DFT results

amorphous ZrO2 on amorphous Al2O3, Zr atom (bonded to 7 O at 2.06 to 2.45 Å; 2.1 Å from the defect's centre; 0.5 Å into the amorphous ZrO2 from the interface) at an O vacancy (charge +2; 0.6 Å into the amorphous ZrO2 from the interface) in a stack by PBEsol ΔSCF on HSE06 geometries (remark: atoms' shifts narrowly missed their lab check; one small model of the interface; includes a wider rearrangement of the stack) -> core-level Zr 3d binding-energy shift (relative to the mean line inside the amorphous ZrO2 without the defect) 1.11 eV, initial-state part of the Zr 3d shift (relative to the mean line inside the amorphous ZrO2 without the defect) 1.12 eV, final-state (screening) part of the Zr 3d shift (relative to the mean line inside the amorphous ZrO2 without the defect) -0.01 eV
orthorhombic Hf0.5Zr0.5O2(100) on amorphous SiO2, Zr atom (bonded to 7 O at 2.09 to 2.64 Å and 1 H at 2.15 Å; bonded to the added H; 3.6 Å into the orthorhombic Hf0.5Zr0.5O2 from the interface) at interstitial H (charge -1; 4.1 Å into the orthorhombic Hf0.5Zr0.5O2 from the interface) in a stack by HSE06 ΔSCF (remark: atoms' shifts narrowly missed their lab check; one small model of the interface; the alloy is an ordered stand-in) -> core-level Zr 3d binding-energy shift (relative to the same atom without the defect) -0.18 eV
baddeleyite-type hafnium oxide, zirconium–vacancy defect pair (Zr_{Hf}–V_{O}), charge 0, on the O site with 4 Hf at 2.14 to 2.25 Å, atom: Zr with 6 O at 2.05 to 2.25 Å, part of the defect by r2SCAN ΔSCF (remark: such values missed their lab check, which had only other elements; less sure, as charge may have moved towards the hole) -> core-level Zr 3d binding-energy shift (relative to Zr on Hf's site at charge 0) -0.99 eV, final-state (screening) part of the Zr 3d shift (relative to Zr on Hf's site at charge 0) -0.53 eV
monoclinic zirconia, fluorine–germanium defect pair (F_{O}–Ge_{Zr}), charge +1, on the O site with 3 Zr at 2.05 to 2.16 Å, atom: Zr with 6 O at 2.04 to 2.25 Å and 1 F at 2.20 Å, 2.2 Å from the defect by r2SCAN ΔSCF (remark: such values missed their lab check, which had only other elements) -> core-level Zr 3d binding-energy shift (relative to the perfect crystal) 0.42 eV, initial-state part of the Zr 3d shift (relative to the perfect crystal) 0.39 eV, final-state (screening) part of the Zr 3d shift (relative to the perfect crystal) 0.03 eV
HZO (Pc), hydrogen–oxygen defect pair (H_{i}–O_{i}), polar orthorhombic phase, Hf and Zr in alternate (001) planes, charge -3, atom: Zr with 1 H at 1.93 Å and 8 O at 2.06 to 2.76 Å, 1.9 Å from the defect by HSE06 ΔSCF on r2SCAN geometries (remark: such values missed their lab check, which had only other elements) -> core-level Zr 3d binding-energy shift (relative to the perfect crystal) -0.84 eV
metal-insulator-metal stack of monoclinic (010) ZrO2 with (001) TiN electrodes and an additional oxygen dose of 5.5 × 10¹⁴ atoms/cm², Zr atom (bonded to 8 O at 2.00 to 2.63 Å; bonded to the added O; 3.4 Å into the monoclinic ZrO2(010) from the electrode's outer plane) at interstitial O (1.8 Å into the monoclinic ZrO2(010) from the electrode's outer plane) in a stack by r2SCAN ΔSCF (remark: atoms' shifts narrowly missed their lab check; one small model of the interface; includes a wider rearrangement of the stack; without the defect, a final state screened by an electron from the metal, up to 1 eV under the poorly screened one) -> core-level Zr 3d binding-energy shift (relative to the same atom without the defect) 0.15 eV
(001)-oriented monoclinic ZrO2 on amorphous SiO2, Zr atom (bonded to 7 O at 2.05 to 2.27 Å; 6.3 Å into the monoclinic ZrO2 from the interface) in a stack by r2SCAN ΔSCF on HSE06 geometries (remark: atoms' shifts narrowly missed their lab check; one small model of the interface) -> core-level Zr 3d binding-energy shift (relative to the mean line inside the monoclinic ZrO2) 0.06 eV
corundum (alumina), zirconium–hydrogen defect pair (Zr_{Al}–H_{i}), charge 0, atom: Zr with 1 H at 1.73 Å and 6 O at 2.02 to 2.19 Å, part of the defect by HSE06 ΔSCF on r2SCAN geometries (remark: such values missed their lab check, which had only other elements) -> core-level Zr 3d binding-energy shift (relative to Zr on Al's site at charge +1) -1.93 eV